{"formula": "reaction Si(CH3)(OC(CF3)(CHC(CF3)(O)))* → hfac* + SiCH3* on Ir(111)", "case": "hfac: hexafluoroacetylacetonate", "xc": "rev-vdW-DF2", "remark": "not checked against measurements", "ΔEr (each adsorbed species calculated separately) [eV]": 0.31}
{"formula": "C54 TiSi₂", "sg": "Fddd, no. 70", "case": "cell axes in order of increasing length a, b, c", "xc": "RPBE", "remark": "not checked against measurements", "ħ²ω_p² (Drude, E ∥ a) [eV²]": 26.9, "square of the intraband plasma energy along the b axis [eV²]": 26.5, "ħ²ω_p² (Drude, E ∥ c) [eV²]": 23.1}
{"formula": "In-Ga-Zn oxide (amorphous, 5:1:6 metal atomic ratio)", "case": "O atom (bonded to 3 In and 1 Zn at 2.05 to 2.44 Å), defect-free, melt-quenched sample 2", "xc": "HSE06 on r2SCAN geometries", "remark": "such values missed their lab check; a learned potential made the glass", "¹⁷O quadrupole coupling C_Q (eQV_zz/h) [MHz]": -3.01}
{"formula": "CH3C(CH2)CH3 adsorbed on Ru(10-15)", "xc": "detailed balance with unit sticking on optB88-vdW//rev-vdW-DF2", "remark": "the same calculation in rev-vdW-DF2 missed its lab check on binding energies", "log10 of the desorption rate constant in s⁻¹ at 200 °C": -1.6, "log10 of the desorption rate constant in s⁻¹ at 300 °C": 1.6, "log10 of the desorption rate constant in s⁻¹ at 400 °C": 3.8}
{"formula": "gas-phase reaction IrF₆ + HCl → IrClF₅ + HF", "xc": "CCSD(T)//ωB97X-D3(BJ)", "remark": "the same calculation in ωB97M-V missed its lab check on transition metals' reaction enthalpies; strong spin-orbit coupling is left out", "enthalpy change of the reaction at 298 K [kJ/mol]": -39.9}
{"formula": "SiH3F adsorbed on Si/Ti-terminated Ti5Si3(0001)", "xc": "r2SCAN+rVV10//rev-vdW-DF2", "remark": "the same calculation in rev-vdW-DF2 missed its lab check on binding energies; run without spin, with rev-vdW-DF2's change with spin added; the program warned about an electronic state", "ΔG of adsorption at 200 °C and a pressure of 10 Pa, harmonic adsorbate model [eV]": -1.47, "ΔG of adsorption at 300 °C and a pressure of 10 Pa, harmonic adsorbate model [eV]": -1.21, "ΔG of adsorption at 400 °C and a pressure of 10 Pa, harmonic adsorbate model [eV]": -0.95}
{"formula": "amorphous SiO₂ surface bearing 4.1 OH groups per nm²", "case": "reaction O-[C3H9Si]* + MoOF4 → O-MoOF3* + [C3H9Si]F at a full inhibitor layer of (dimethylamino)trimethylsilane (bound by SiMe3(NMe2) + H* → SiC3H9* + C2H7N; 2.8 per nm²), 1.45 nm² surface unit cell, gas-phase pressure of 10 Pa", "xc": "transition-state theory on r2SCAN+rVV10", "remark": "not checked against measurements; an unconfirmed saddle; one patch of a glass that a learned potential made; the slab has a lower form; with estimated vibrations", "activation energy for reaction out of the adsorbed state from the Arrhenius equation at 400 °C [eV]": 1.06, "log10(ν / s⁻¹) of the reaction out of the adsorbed state at 400 °C": 11.3, "log10[k(400 °C)/s⁻¹] for the adsorbed precursor state reacting": 3.4, "common logarithm of the rate coefficient for the reverse process (per second) at 400 °C": 1.9, "log10 of the reaction probability per surface collision at 400 °C": -9.8}
{"formula": "amorphous Al₂O₃ surface bearing 7.2 OH groups per nm²", "case": "reaction W(CO)6 → W(CO)5* + CO at a full inhibitor layer of (dimethylamino)trimethylsilane (bound by SiMe3(NMe2) + H* → SiC3H9* + C2H7N; 2.7 per nm²), less one molecule per cell,, 1.11 nm² supercell", "xc": "r2SCAN+rVV10", "remark": "one patch of a glass that a learned potential made; the slab has a lower form", "TS bond length of the reacting W–O pair [Å]": 2.70, "TS bond length of the reacting W–C pair [Å]": 2.69}
{"formula": "hydroxylated wz-ZnO(0001) (5.6 μ-OH nm⁻²)", "case": "surface O atom (bonded to H and 2 Zn; accepting an H bond from O; 0.3 Å above the adsorbate-free surface's top heavy atom) beside reacted HBr (split into Br (on Zn) and H (on O)), adsorbate coverage of 0.92 per nm²", "xc": "r2SCAN on r2SCAN+rVV10 geometries", "remark": "the slab has an unscreened polarization field; other products may be lower", "ground-state Bader charge of O [e]": -1.30, "Q_Bader of O (final state, incl. core-hole charge) [e]": -0.81}
{"formula": "gas-phase reaction [ScCl3]2 → 2 ScCl3", "xc": "r2SCAN-D4//PBE0-D3(BJ)", "remark": "not checked against measurements", "dissociation enthalpy at 298 K [kJ/mol]": 195.7}
{"formula": "gaseous TeH(SiMe3)", "case": "name: hydrido(trimethylsilyl)tellurium", "xc": "binary-encounter-Bethe (BEB) theory on Hartree-Fock orbitals with an ωB97M-V threshold", "remark": "not checked against measurements", "maximum total electron-impact ionization cross section [Å²]": 17.6, "electron energy at the ionization cross section maximum [eV]": 63}
{"formula": "gas-phase dissociative ionization e⁻ + TiF3(NMe2) → TiF3⁺ + NMe2 + 2 e⁻", "xc": "ωB97M-V//ωB97X-D3(BJ)", "remark": "not checked against measurements", "thermodynamic threshold (T = 0 K) [eV]": 12.48}
{"formula": "bare Mo(110)", "case": "reaction AlMe2(OiPr) → C5H12AlO* + H* (by C-H scission; AlMe2(OiPr) = isopropoxodimethylaluminium), 1.12 nm² cell", "xc": "r2SCAN+rVV10", "remark": "not checked against measurements; other bonds change too", "adsorbed-product state energy with respect to the isolated reactants [eV]": -3.83}
{"formula": "gas-phase reaction VEt4 + NH3 → VEt3(NH2) + C2H6", "xc": "ωB97M(2)//PBE0-D3(BJ)", "remark": "not checked against measurements; the barrier from the reactants' complex may be much higher", "single-step enthalpy barrier at 298 K from separated reactants [kJ/mol]": 64.8}
{"formula": "reaction AlH₂(CF₃)(g) + e⁻ → AlH₂(g) + CF₃⁺(g) + 2e⁻", "xc": "ωB97M-V//ωB97X-D3(BJ)", "remark": "not checked against measurements", "thermodynamic threshold (T = 0 K) [eV]": 12.43}
{"formula": "cubic CoAl", "sg": "Pm3̄m, no. 221", "case": "cobalt atoms randomly occupying aluminum lattice sites, 12% Al-site defects, equivalent to 6.1 in every 100 lattice sites, spins initialized ferromagnetically", "xc": "DFT-PBEsol", "RMS atomic displacement from lattice sites [Å]": 0.03, "largest principal strain against the perfect crystal at equal volume (in any cell, uncertain by up to 2 points) [%]": 0.3}